At the HSE06-D3(BJ)//r2SCAN+rVV10 level, the reaction Si2H6(g) + H* → SiH3* + SiH4(g) (exchange with a surface group; the molecule's Si atom bonds to the surface group's H atom, and the rest of the molecule stays on the surface) at a surface P atom on H-covered InP(001)-2×2 (one H on each dimer, 1.39 nm² cell) (remark: not checked against measurements) shows an energy of adsorption of the unreacted species (exothermic taken as negative) of -0.66 eV, a final-state energy with the by-product desorbed, referenced to the isolated reactants of -0.05 eV, a reaction energy ΔEr before product desorption, referenced to the separated reactants of -0.16 eV and a gaseous product desorption energy of 0.12 eV.
According to r2SCAN+rVV10//rev-vdW-DF2, the reaction Ir(MeCp)(cod)(g) + 28 HCOOH(g) → Ir(s) + 42 CO(g) + 47/2 H2(g) + 14 H2O(g) (cod: 1,5-cyclooctadiene) (remark: this method missed its lab check, putting depositions too far uphill) has a reaction energy (electronic) of 49.28 eV, a Gibbs free energy of reaction at 200 °C and 1 bar partial pressure of each gas of 7.69 eV, a Gibbs free energy of reaction at 300 °C and 1 bar partial pressure of each gas of 0.52 eV and a Gibbs free energy of reaction at 400 °C and 1 bar partial pressure of each gas of -6.68 eV.
According to transition-state theory on r2SCAN-D4//PBE0-D3(BJ), the gas-phase reaction TiCl3(OtBu) → TiCl3(OH) + Me2C=CH2 (remark: not checked against measurements) has a log10 k∞ (s⁻¹) at 200 °C of -3.5, a log10 k∞ (s⁻¹) at 300 °C of -0.5 and a log10 k∞ (s⁻¹) at 400 °C of 1.7.
At the DFT (r2SCAN) level, the Ce_{Ga} defect in GaInZnO4 (space group R3m) (remark: this charge state isn't settled) shows a dNN(Ce–O) at q = 0 of 2.19 Å and an off-center displacement of Ce (charge state 0) of 0.09 Å.
According to ωB97M-V/SMD//B3LYP-D4, the hydrolytic scission of the Si–N linkage of Si(NHSiH3)2(OH)-NHSiH3, a molecular model of silicon nitride, facilitated by 1,2-diaminoethane in aqueous medium (3 extra explicit H2O, [etchant] = 1 M, associative pathway) (remark: this method missed its lab check; ωB97M-V's Si-N barriers are far below those from measured etch rates) has a Δ‡G at 25 °C (greatest increase from the reactants or any preceding local minimum) of 63.4 kJ mol⁻¹, a per-bond log10 TST rate (rate in s⁻¹) for 1 M etchant at T = 25 °C of 1.7 and a log k2 (Eyring, per bond, k2 in M⁻¹ s⁻¹, 25 °C, infinite dilution) of 1.7.
At the r2SCAN-D4//ωB97X-D3(BJ) level, the pre-reaction complex of the gas-phase insertion Al(CH3)2Cl + SiCl2 → Al(SiCl3)(CH3)2 (singlet state) (remark: not checked against measurements) shows a ΔH_298 with respect to the isolated reactants of -86.0 kJ mol⁻¹.
According to HSE06-D3(BJ)//r2SCAN+rVV10, the etch step (*Si)3Si• + Br2(g) → (*Si)3SiBr + Br(g) (the dangling bond taking Br from Br2) on H-covered Si(111) with one adatom bound to each topmost Si (A_cell = 1.15 nm²) (remark: not checked against measurements; its electronic state is in doubt; without the halogen atom's spin-orbit coupling) has a reaction energy before product desorption (relative to isolated reactants) of -1.99 eV.
According to r2SCAN+rVV10 on rescaled r2SCAN geometries, H trapped at a vacancy of Rh in RhAl (space group Pm-3m) (remark: not checked against measurements) has a log₁₀ cv for 50% H trapping at 100 °C (cv in vacancies per host atom) of -12.2, a log₁₀ cv for 50% H trapping at 400 °C (cv in vacancies per host atom) of -6.8 and a log₁₀ cv for 50% H trapping at 800 °C (cv in vacancies per host atom) of -4.3.
According to DFT (PBEsol), the Mn-doped Σ19(331)[1-10] symmetric tilt GB of fcc Cu (one impurity atom per 1.11 nm²) (remark: the same calculation in r2SCAN missed its lab check) has an energy change on moving the solute from a substitutional site in bulk Cu to the most stable segregation site of -0.16 eV.
At the detailed balance with unit sticking on optB88-vdW//rev-vdW-DF2 level, the cyclo[C(CO)CHCHCHCH] surface species on rhodium (211) (remark: the same calculation in rev-vdW-DF2 missed its lab check on binding energies) shows a common logarithm of the desorption rate coefficient k_des in s⁻¹ at 200 °C of -18.8, a common logarithm of the desorption rate coefficient k_des in s⁻¹ at 300 °C of -12.1 and a common logarithm of the desorption rate coefficient k_des in s⁻¹ at 400 °C of -7.5.
At the HSE06-D3(BJ)//r2SCAN+rVV10 level, the etch step (*Ge)GeCl3 + H(g) → *Ge• + GeHCl3(g) (H• breaking the last Ge-Ge back bond; once the site has reacted with 2 Cl2) on (2×1)-reconstructed Ge(100) carrying one Cl on every dimer atom (1.28 nm² slab cell) (remark: not checked against measurements; includes the strain of a crowded layer) shows an adsorption energy of the unreacted molecule (negative = exothermic) of -0.02 eV, an energy change of reaction, separated reactants to products after desorption of -2.65 eV, a ΔE from separated reactants to adsorbed products, prior to desorption of -3.05 eV and an E_des of the gaseous product of 0.41 eV.
At the hybrid DFT (HSE06) level, O vacancy decorated with 2 F atoms near the amorphous HfO2/amorphous In3GaZn2O8 interface (in the amorphous HfO2, 0.0 Å away from interface 2) (remark: one site in one model; shallow levels aren't counted) shows a stable charge state q at EF = EV (amorphous In3GaZn2O8) of 2 e and an equilibrium charge state at EF = EC in a-In3GaZn2O8 of 0.00 e.